Simulation summary

compound & system & method & remark & Ni 2p3/2 CLS relative to the substrate component [eV] \\
\hline
bare, unpassivated NiSi(010) (space group No. 62, Pnma setting, b shortest) & surface Ni atom (bonded to 4 Si, and to N of the adsorbate; 0.1 Å above the adsorbate-free surface's top heavy atom) beside intact adsorbed benzotriazole, at a coverage of 0.89/nm² & RPBE ΔSCF on r2SCAN+rVV10 geometries & its lab check passed, but had no case like this; the thin slab distorts; the surface is metastable, as it has a lower form & -0.80 \\